DFT results

formula & space group & case & method & remark & result \\
\hline
TiSi$_2$O$_6$ & C2, #5 & +3.6% [010] uniaxial strain & PBEsol & - & directionally averaged hole effective mass (harmonic mean) 2.558 m0; elastic strain energy 2.648 meV/atom; uniaxial stress (+ tensile, − compressive) 1.504 GPa \\
Ba$_2$AuS$_2$Br & R$\bar{3}$m, #166 & - & r²SCAN & doubtful & directionally averaged hole effective mass (harmonic mean) 3.074 m0 \\